Computed values

SnS2 [I-42d] by LDA (remark: doubtful: it includes the strain energy of another functional's geometry) -> energy per atom referenced to the Fd$\bar{3}$m structure 131.1 meV atom⁻¹
cryolite-type GdNa$_{3}$Br$_{6}$ by PBE+U -> largest on-site spin moment 6.860 μB
AlTi$_{4}$N$_{3}$ [P6$_{3}$/mmc], +1% biaxial strain in the (0001) plane by WC -> elastic strain energy 3.171 meV atom⁻¹, average in-plane normal stress (+ tensile, − compressive) 4.613 GPa
BVO$_{4}$ [I$\bar{4}$], +1.6% uniaxial strain along [110], other dimensions held by PBEsol -> harmonic mean of the directional hole effective masses 2.120 mₑ, elastic strain energy 0.232 meV atom⁻¹, tension-positive uniaxial stress 0.589 GPa
ZnAu [P6$_{3}$/mmc] by PBEsol -> E$_{f}$ -0.1 eV per atom; vs experiment: ZnAu (Pm-3m): formation enthalpy = -46.1 kJ/mol (298 K)
ZnCdMg$_{2}$Se$_{4}$ [R$\bar{3}$m] by MACE-MPA-0 (machine-learned potential) -> C44 26.60 GPa, Poisson's ratio (Voigt–Reuss–Hill average) 0.311, polycrystalline P-wave velocity 4.339 km s⁻¹, transverse wave speed c$_{T}$ in a polycrystalline solid 2.271 km s⁻¹, Debye temperature from elastic wave velocities 273.3 K
HfTiCN [P4/mmm], -0.8% biaxial strain in the (100) plane by SevenNet-l3i5 (machine-learned potential) -> volume per atom 11 A^3/atom
Al$_{5}$InN$_{6}$ [R3] by PBEsol -> lowest Γ-point phonon frequency excluding acoustic modes (imaginary reported as negative) 154.0 cm⁻¹, average high-frequency dielectric constant 5.001, n$_{avg}$ (long-wavelength limit, mean over directions) 2.236, double refraction (n$_{e}$ − n$_{o}$) 0.050
trigonal Te [P3221], +0.8% uniaxial strain along [1-100] by r2SCAN+D3(BJ) -> lowest Γ-point phonon frequency excluding acoustic modes (imaginary reported as negative) 88.81 cm⁻¹
Hg$_{2}$CdTe$_{3}$ [P3m1] by PBEsol -> average nearest-neighbor distance ⟨d$_{NN}$⟩ 2.821 angstrom, unit-cell edge length a 4.614 angstrom, c-axis lattice parameter 11.28 angstrom, average Te-site bond length (4 nearest neighbors) 2.824 angstrom
Al$_{5}$GaInAs$_{7}$ [Cm], -2% uniaxial strain along [010] by PBE -> unit-cell edge length a 18.01 angstrom, lattice parameter b 4.017 angstrom, c-axis lattice parameter 10.07 angstrom, D$_{calc}$ 4.157 g/cm³, average nearest-neighbor distance ⟨d$_{NN}$⟩ 2.484 angstrom, smallest first-neighbour distance of aluminum 2.464 angstrom
Hg$_{2}$SSe [P$\bar{4}$m2], +1% biaxial strain in the (001) plane by PBE -> volume per atom 29 A^3/atom
Sr2ZrHfO6 [Amm2], started as Cm by HSE06@PBE -> calculated E$_{gap}$ 5.5 eV
bismuth sulfide [R$\bar{3}$m] by LDA -> lowest Γ-point phonon frequency excluding acoustic modes (imaginary reported as negative) 49.88 cm⁻¹
RuTiO$_{3}$ [R3c], at 2.5 GPa by PET-MAD-S 1.6 (machine-learned potential) (remark: doubtful: it relaxed to a cell whose proportions differ from the given one's by over 8%) -> volume per atom 10 A^3/atom
AlGaO$_{3}$ [R3c], -2% uniaxial strain along [0001] by SevenNet-l3i5 (machine-learned potential) (remark: without LO-TO splitting) -> highest Γ-point phonon frequency 696 cm⁻¹